According to r2SCAN with HSE06's shift, amorphous As17Ag10S73 (remark: a learned potential made the glass) has a refractive index at a wavelength of 1550 nm of 2.538.
According to r2SCAN with HSE06's shift, amorphous Ga25In15Se60 (remark: a learned potential made the glass) has a refractive index at a wavelength of 1550 nm of 2.642.
At the r2SCAN with HSE06's shift level, Ge0.2P0.1Te0.3Se0.4 glass (remark: a learned potential made the glass) shows a refractive index at a wavelength of 1550 nm of 3.108.
According to r2SCAN with HSE06's shift, Ge7S50Sb35Se8 glass (remark: a learned potential made the glass) has a refractive index at a wavelength of 1550 nm of 2.750.